ScI3 (space group R-3), interstitial H
functional: HSE06
E(+/-) - E$_{VBM}$: 1.63 eV
E$_{CBM}$ - E(+/-): 1.41 eV